First-principles data

hydroxylated α-Al2O3(0001) (15.3 bridging OH/nm²), band of the bend of CH bonded to two C and Hf (the 8th highest in wavenumber of 8 such; one mode per cell) at the reacting site after the step O-H* + Hf(MeCp)2Me(OMe) → O-Hf(MeCp)2(OMe)* + CH4, supercell cross-section 1.4 nm²; DFT-PBEsol (remark: not checked against measurements; the product may have lower forms); IR intensity per cell with the field normal to the surface 11 km/mol
Si(001)-2×1 surface without adsorbates, band of the twist of SiH2 bonded to C and Ge (mixed with the rock of CH3 bonded to Si; one mode per cell) at the reacting site after the step SiH3CH3(g) → SiH2CH3* + H* (at the two atoms of one dimer (bare Si and bare Ge)), supercell cross-section 2.4 nm²; rev-vdW-DF2 (remark: not checked against measurements; the product may have lower forms); IR intensity per cell with the field normal to the surface 0.0 km/mol
(0001) face of beta-Si3N4 carrying 6.0 NH2 sites and 6.0 NH sites per nm², band of the symmetric N-H stretch of weakly hydrogen-bonded NH2 bonded to Si (2 modes per cell) at the reacting site after the step N-H* + Si(nPr)Cl3 → N-Si(nPr)Cl2* + HCl, supercell cross-section 1.5 nm²; r²SCAN+rVV10 (remark: not checked against measurements; the product may have lower forms); IR intensity per cell with the field normal to the surface 10 km/mol
dimerized Ge(100)-(2×1) slab with one Ge–OH and one Ge–H bond per dimer (all Ge–OH on the same side of the row), band of the bend of OH bonded to Ge (the higher in wavenumber of 2 such; 2 modes per cell) at the reacting site after the step O-H* + SiMe3(NMe2) → O-SiMe3* + HNMe2, supercell cross-section 1.3 nm²; DFT-PBEsol (remark: not checked against measurements; the product may have lower forms); IR intensity per cell with the field normal to the surface 68 km/mol
a-SiO2 terminated by OH at an areal density of 4.1 nm⁻², band of the symmetric C-H stretch of CH2 bonded to C and N (mixed with the symmetric C-H stretch of CH3 bonded to N; 2 modes per cell) at the reacting site before the step O-H* + O-Hf(NEtMe)3* → (O)2Hf(NEtMe)2* + HNEtMe (earlier: Hf(NEtMe)4 binds at O-H and loses NEtMe as HNEtMe), supercell cross-section 1.5 nm²; DFT-PBEsol (remark: not checked against measurements; one small patch, and a learned potential made the glass; rough, from few k-points); infrared intensity per cell, sum of the two in-plane polarizations 140 km/mol
AlN(10-10), with one F on each top Al and one H on each top N, band of the bend of NH bonded to three Al (12 modes per cell), 0.9 nm² cell; rev-vdW-DF2 (remark: not checked against measurements); IR intensity per cell with the field normal to the surface 29 km/mol
Si0.25Ge0.75(001)(2×1) with chemisorbed H on all spectator sites, band of the Si-Si stretch of SiH3 bonded to Si (mixed with the motion of the slab's own bonds; 2 modes per cell) at the reacting site after the step Si2H6(g) → SiH3* + SiH3* (at the two atoms of one dimer (bare Si and bare Si)), supercell cross-section 2.5 nm²; DFT-PBEsol (remark: not checked against measurements; the product may have lower forms); IR intensity per cell with the field normal to the surface 0.0 km/mol
hydroxylated (-111) surface of monoclinic HfO2 with 2.3 terminal OH/nm² and 2.3 bridging OH/nm², band of the Hf-Cl stretch of Cl bonded to Hf (one mode per cell) at the reacting site before the step (O)2HfCl2* + H2O → (O)2HfCl(OH)* + HCl (earlier: HfCl4 binds at O-H and loses Cl as HCl, then the grafted group loses Cl as HCl to another O-H), supercell cross-section 1.3 nm²; rev-vdW-DF2 (remark: not checked against measurements); IR intensity per cell with the field normal to the surface 8.4 km/mol